Simulation summary

amorphous InGaZnO4 cooled from the melt at 3 K/ps, Zn atom (bonded to 4 O at 1.90 to 2.12 Å), quenched structure 7, no defects / HSE06 on r²SCAN geometries (remark: such values missed their lab check; a learned potential made the glass) / QCC C_Q for Zn-67: 23.5 MHz